DFT results

Compound & Symmetry & System & Theory & Remark & Result \\
\hline
amorphous In-Ga-Zn oxide (In:Ga:Zn = 2:3:1) & - & O atom (bonded to 1 In and 2 Ga; 3.68 Å from the defect) at an O vacancy (charge +2; the missing O was bonded to 2 In, 1 Ga and 1 Zn; nearest metals In at 2.3 Å, Zn at 2.3 Å, In at 2.9 Å, Ga at 2.9 Å and Ga at 3.4 Å) & LAK on r2SCAN geometries & such values missed their lab check; a learned potential made the glass & electric quadrupole coupling constant C_Q of the O-17 nucleus 4.02 MHz \\
cyclo[C(CF$_{3}$)CHC(CF$_{3}$)OSiHO]_ads → cyclo[C(CF$_{3}$)CHC(CF$_{3}$)OSiO]_ads + H_ads at the iridium (111) surface & - & - & rev-vdW-DF2 & the saddle is mainly another motion than the bond's breaking & length of the breaking Si-H bond in the transition state 1.53 Å; ν$_{imag}$ of the transition state (magnitude, slab frozen) 94 cm⁻¹; net Bader charge of the adsorbate at the transition state 0.24 e; ZPE(TS) − ZPE(reactant state) -0.05 eV \\
α-cristobalite SiO$_{2}$(101) surface with 4.9 single silanol groups per nm² & - & gain peak (mostly the antisymmetric C-H stretch of CH3 bonded to C) in the infrared difference spectrum (after less before, reacting groups only, field normal to the surface, 20 cm-1 line width) of the step O-H* + SiMe3(OEt) → O-SiMe2(OEt)* + CH4, 1.6 nm² per periodic cell & r2SCAN+rVV10 & not checked against measurements; the product may have lower forms & height-matched single-line IR intensity gained per simulation cell 16 km/mol \\
4H-SiC(11-20) with 11.2 H per nm² adsorbed onto the initially bare surface & - & removal of one surface atom as SiH4(g), 1.07 nm² slab cell & RPBE//r2SCAN+rVV10 & not checked against measurements; an upper bound & removal energy of the most easily removed site found, with surface species providing any ligands 6.27 eV \\
Ru2Al3 & I4/mmm & antisite disorder, long-range order parameter 0.90, where 1 is ordered and 0 random, begun with parallel moments & DFT (PBEsol) & relaxed without spin & r.m.s. atomic displacement √⟨u²⟩ relative to the lattice sites 0.11 Å; ε₁,max over all cells, relative to the perfect crystal at equal volume, ±2 points 1.3 % \\
atomic H adsorbed on Co/Si-terminated CoSi(100) precovered with 1.9 (EtCp) per nm² & - & slab cell with a surface area of 1.56 nm² & rev-vdW-DF2 & - & total net Bader charge summed over the adsorbate atoms -0.22 e; change in surface work function after adsorption 0.07 eV; harmonic ν$_{max}$ of the adsorbate 1821 cm⁻¹ \\
amorphous In-Ga-Zn-O (In:Ga:Zn = 3:1:1) & - & Ga atom (bonded to 4 O; 3.13 Å from the defect) at interstitial H (charge -1; as a hydroxyl; nearest metals Ga at 2.4 Å, Zn at 2.5 Å, In at 2.6 Å, In at 2.8 Å and In at 2.9 Å) & HSE06 on r2SCAN geometries & such values missed their lab check; a learned potential made the glass; it may ionize in a larger cell; metals trap two of the electrons, and in HSE06 such forms are almost never as stable as charge +1; includes a lasting rearrangement of the glass & ⁷¹Ga QCC (C_Q) -12.8 MHz \\
TiSi & Pnma & vacancy-mediated Rh diffusion, substituting for Si, with an Si vacancy partner, cell setting b < c < a & RPBE on r2SCAN geometries & not checked against measurements & solute–vacancy binding energy (positive = attractive) 0.27 eV \\
bilayer of GaSe-type GaInS2 (S-In-Ga-S from the bottom) on PtSe2 in AbC BccB stacking & - & site order bottom to top, uppercase = anion, coherently strained layers & optB86b-vdW & not checked against measurements; sensitive to the choice of valence shells & energy relative to AbC AbbA stacking 5.17 meV per unit cell; d$_{int}$ (distance between the layers' facing atomic planes) 3.043 Å \\
InF$_{3}$(01-12) surface & - & ligand transfer F* + SiCl3(CH3) → Cl* + SiFCl2(CH3), which hands Cl to a top In atom (originally bonded to 6 F), 1.17 nm² slab cell & RPBE//r2SCAN+rVV10 & not checked against measurements & adsorption energy of the unreacted molecule (negative = exothermic) 0.40 eV; reaction energy from the separated reactants to the separated products -0.66 eV; energy of reaction from the isolated reactants to the adsorbed products, without desorption -0.13 eV; desorption energy of the volatile product -0.53 eV \\
transition state 1 of the Ga(OH)F(H$_{2}$O)-OGa(OH)$_{2}$(H$_{2}$O) + HF$_{2}$⁻ reaction in water (Ga–O scission, cluster model of Ga$_{2}$O$_{3}$) & - & 3 further explicit waters, etchant at 1 mol/L, a path on which the metal first binds the new group; at this point: Ga-F forms & B3LYP-D4/C-PCM & - & absolute value of the imaginary frequency 62 cm⁻¹; bond angle between the attacking and departing groups 79 ° \\
2H-stacked MoS$_{2}$ (P63/mmc) in which antimony substitutes for 2.08% of the sulfur atoms (impurity density 7.7×10²⁰ cm⁻³) & - & bulk layered material, neutral dopants in a periodic supercell, r2SCAN+rVV10 lattice constants of the pristine host & r2SCAN on r2SCAN+rVV10 geometries & the same calculation in HSE06 missed its lab check & SOC correction to m*$_{opt}$ for the undoped host with rigid bands filled to the same hole density 0.0 % \\
θ-Al2O3 & C2/m & Hf on Al's site next to Mg on Al's site, charge -1, spin 1/2, on the Al site with 6 O at a mean 1.93 Å and the Al site with 6 O at a mean 1.93 Å, about C1 symmetry, nucleus: Hf with 6 O at 2.05 to 2.26 Å, part of the defect and with the most spin & hybrid DFT (HSE06) & hardly checked against measurements for such a metal; the orbital term is left out, and may be large; the isotropic part lacks core polarization & ¹⁷⁷Hf Fermi contact hyperfine interaction 212 MHz; ¹⁷⁷Hf dipolar HFC A$_{dip}$ (A∥ = A$_{iso}$ + 2A_dip) -10.7 MHz \\
CH$_{2}$CH(ads) → C$_{2}$H$_{2}$(ads) + H(ads) on HfSi(210) (Si termination, b < c < a setting) & - & - & rev-vdW-DF2 & this method missed its lab check & reaction barrier measured from the adsorbed reactant 1.01 eV \\
single Ir impurity atom in glassy SiO$_{2}$ with 1 OH group to 6 Si & - & E$_{F}$ = E$_{g}$/2 above the VBM & r2SCAN+rVV10 on r2SCAN geometries & not checked against measurements; the glass is a bond-switching model & ground-state charge state 0.00 e \\
XeF2 adsorbed on bare Al(111) & - & coverage 0.91 per nm², reacted: split into Xe (unbound) and 2 × F (on Al), 2 Xe-F bonds opened & rev-vdW-DF2 & - & min. d(F–Al), adsorbate F to surface Al 1.69 Å \\